Calculated properties

When Mo in place of one Ta atom 2.2 Å below the Ta(110) surface is calculated with rev-vdW-DF2, the z(Mo) − z(top atoms of clean surface) is -2.27 Å, the Δr(Mo) relative to the lattice site is 0.02 Å, the minimum Mo–Ta interatomic distance is 2.71 Å, the AIM atomic charge q_Mo is -0.48 e and the maximum host-atom displacement Δr_max is 0.10 Å.

We ran rev-vdW-DF2 on Mo in place of one Al atom 2.4 Å below the Al(111) surface and found that its z(Mo) − z(top atoms of clean surface) is -2.42 Å, its Δr(Mo) relative to the lattice site is 0.03 Å, its minimum Mo–Al interatomic distance is 2.79 Å, its AIM atomic charge q_Mo is -1.23 e and its maximum host-atom displacement Δr_max is 0.13 Å.

When Ru(10-10) with one Ru atom 0.7 Å below the surface replaced by Mo is calculated with rev-vdW-DF2, the z(Mo) − z(top atoms of clean surface) is -0.69 Å, the Δr(Mo) relative to the lattice site is 0.00 Å, the minimum Mo–Ru interatomic distance is 2.63 Å, the AIM atomic charge q_Mo is 0.69 e and the maximum host-atom displacement Δr_max is 0.04 Å.

When a single Mo-for-Ir substitution 3.5 Å under the terminating Si plane of IrSi(011) (axes chosen so that b < a < c) is calculated with rev-vdW-DF2, the z(Mo) − z(top atoms of clean surface) is -3.35 Å, the Δr(Mo) relative to the lattice site is 0.18 Å, the minimum Mo–Si interatomic distance is 2.51 Å, the minimum Mo–Ir interatomic distance is 2.71 Å, the AIM atomic charge q_Mo is 0.51 e and the maximum host-atom displacement Δr_max is 0.21 Å.

We ran rev-vdW-DF2 on substitutional Mo at the Si site 0.3 Å below the Ni/Si-terminated NiSi(111) surface (b < a < c setting, Mo relaxes off-site) and found that its z(Mo) − z(top atoms of clean surface) is -0.12 Å, its Δr(Mo) relative to the lattice site is 0.92 Å, its minimum Mo–Ni interatomic distance is 2.35 Å, its minimum Mo–Si interatomic distance is 2.51 Å, its AIM atomic charge q_Mo is 0.51 e and its maximum host-atom displacement Δr_max is 0.34 Å.

When a single Mo-for-Nb substitution 3.3 Å under the terminating Si plane of NbSi2(10-12) is calculated with rev-vdW-DF2, the z(Mo) − z(top atoms of clean surface) is -3.32 Å, the Δr(Mo) relative to the lattice site is 0.04 Å, the minimum Mo–Si interatomic distance is 2.56 Å, the AIM atomic charge q_Mo is 0.21 e and the maximum host-atom displacement Δr_max is 0.09 Å.

When Mo substituting for one Rh atom in the first layer of the Rh(111) surface is calculated with rev-vdW-DF2, the z(Mo) − z(top atoms of clean surface) is -0.06 Å, the Δr(Mo) relative to the lattice site is 0.06 Å, the minimum Mo–Rh interatomic distance is 2.58 Å, the AIM atomic charge q_Mo is 0.90 e and the maximum host-atom displacement Δr_max is 0.04 Å.